Computed values

HSE06 hybrid DFT predicts that ScSb (Pm-3m) (remark: doubtful) has a mean Fermi velocity ⟨v_F⟩ of 3.109 10⁵ m/s.
DFT (PBEsol) predicts that Ge1 I4 K2 (I4/mmm) (remark: without LO-TO splitting) has a maximum zone-center phonon frequency (no LO-TO splitting) of 106 cm⁻¹.
LAK gives Hf3 Se7 Sn1 Te1 (P3m1) (remark: doubtful: the average over energy may be far from the value at the Fermi level itself, and can even change the other way) an average DOS within approximately ±0.4 eV of the Fermi level of 0.148 states/eV per atom.
SevenNet-0 (machine-learned potential) gives Ag1 In2 Ni3 Zr2 (P-4m2) (remark: doubtful: it relaxed to a cell whose proportions differ from the given one's by over 8%) a lowest zone-center optical phonon frequency (negative if imaginary) of 36.95 cm⁻¹.
EAM (force field) gives Co2 Fe5 Ni1 (I4/mmm) a G_H of 65.30 GPa, a VRH Young's modulus of 173.7 GPa, an elastic constant C11 of 204.3 GPa, an elastic constant C12 of 153.1 GPa, an elastic constant C13 of 153.1 GPa and an elastic constant C33 of 204.5 GPa.
rSCAN predicts that FrRbK2Cl4 (P2/m) has an onset energy of strong light absorption (abs. coeff. 10/μm) of 6.286 eV, a R(589 nm) of 5.454 %, a refractive index at 589 nm of 1.609, an Im(ñ) at 589 nm of 0.000, a refractive index at 193 nm of 1.964 and an Im(ñ) at 193 nm of 0.191.
PET-MAD-S 1.6+D3(BJ) (machine-learned potential) predicts that AgIn2AsS2 (I-4m2) (remark: without LO-TO splitting) has a maximum zone-center phonon frequency (no LO-TO splitting) of 293 cm⁻¹.
DFT (PBEsol) predicts that Bi1 Fe1 Te1 (P21/c) has a formation energy from the elements of -0.10 eV/atom.
HSE06 hybrid DFT gives Cr2 Mg1 O8 Sr1 (I-4m2) a computed smallest valence-to-conduction band gap at the same k-point of 3.853 eV.
HSE06 hybrid DFT predicts that Ag2 Pt6 Zn1 (Fmmm) has a computed bandgap energy of 0.00 eV.
vdW-DF-C09 predicts that Co5 Ir1 (P-62m) (under +1.2% shear between [1-100] and [0001]) has an average DOS within approximately ±0.2 eV of the Fermi level of 1.342 states/eV per atom, a spin polarisation of the electronic states near the Fermi level of 2.18 % and a maximum site-projected spin moment of 1.589 Bohr magnetons.
WC predicts that Ga2 In2 Lu1 N5 (Immm) (remark: doubtful: it includes the strain energy of another functional's geometry) has a formation energy from the elements of -0.49 eV/atom.
WC gives Cl4 Cs2 Pb1 (C2/m) a computed smallest valence-to-conduction band gap at the same k-point of 3.380 eV.
DFT-LDA predicts that Nb3 Pt2 Ti3 (R32) has a computed bandgap energy of 0.00 eV.
PET-OMat-S (machine-learned potential) gives Ta2NbSbO10 (Cm) (remark: without LO-TO splitting) a maximum zone-center phonon frequency (no LO-TO splitting) of 940 cm⁻¹.
PBEsol+U+D4 predicts that Zn2SeO (P-4m2) has an elastic constant C33 of 99.61 GPa, an elastic constant C44 of 34.86 GPa, a Hill-averaged Poisson ratio of 0.355, a longitudinal wave velocity of the polycrystalline aggregate of 4.865 km/s, a v_t (polycrystal) of 2.304 km/s and a Debye temperature derived from elastic moduli of 305.9 K.
GLLB-SC gives Mg2 S1 Se1 (P-4m2) (-2% [100] uniaxial strain) (remark: doubtful) a hole eff. mass (directional harmonic avg.) of 0.722 mₑ.
revTPSS gives Cd2 O3 Sn1 (P-3m1) (remark: doubtful: it includes the strain energy of another functional's geometry) a formation energy from the elements of -0.99 eV/atom.
SevenNet-l3i5 (machine-learned potential) predicts that Co4 Sb1 Sc5 (P4/mmm) has a G_H of 19.43 GPa, a VRH Young's modulus of 54.88 GPa, an elastic constant C11 of 147.0 GPa, an elastic constant C12 of 81.10 GPa, an elastic constant C13 of 79.67 GPa and an elastic constant C33 of 162.0 GPa.
PBEsol+D3(BJ) gives Ag1 Cu1 In1 (I4/mmm) a formation energy from the elements of 0.07 eV/atom.
HSE06 hybrid DFT gives Cd1 Hg1 Mg1 Se3 (C2221) a computed smallest valence-to-conduction band gap at the same k-point of 1.504 eV.
r2SCAN meta-GGA predicts that C1 Mo1 N1 Zr1 (R3m) has a formation energy from the elements of -0.87 eV/atom.
SOGGA11-X predicts that Al1 Bi2 I1 S4 (C2/m) has a computed bandgap energy of 3.80 eV.
DFT (PBEsol) gives Pd3Au3In2 (Pmmm) a bulk modulus B_0 of 161 GPa.